fluorite-type NiSi2, (111) surface, film 15.7 angstroms in thickness by DFT (LDA) => E_vac − E_F 4.79 eV [measured: NiSi2 (Fm-3m): work function = 5.03 eV]
Ta2Se in P4/nmm, (100) surface, film 5.0 angstroms in thickness by RPBE => E_vac − E_F 3.42 eV